Task: estimate the PBE result for ZnSnPAs [I212121].
Answer: formation energy -0.2 eV/atom

Task: estimate the PBEsol result for ZrTaC2 [P4/mmm].
Answer: density of states at the Fermi level 0.284 states/eV per atom, mean Fermi velocity 7.501 10⁵ m/s, shear modulus (Hill average) 207.4 GPa, Young's modulus (Hill average) 502.2 GPa, elastic constant C11 548.4 GPa and elastic constant C12 199.1 GPa